First-principles data

Task: estimate the HSEsol result for KLaTe₂ [R-3m].
Answer: net magnetic moment 0.00 μB/atom

Task: estimate the r²SCAN result for RbCaAg₂Te₄ [I4mm].
Answer: net magnetic moment 0.00 μB/atom

Task: estimate the r²SCAN result for InRuO₄ [P2₁/c].
Answer: net magnetic moment 0.00 μB/atom

Q: What does r2SCAN+rVV10 give for CdZn2Se3 [Cc]?
A: The net magnetic moment is 0.00 μB/atom.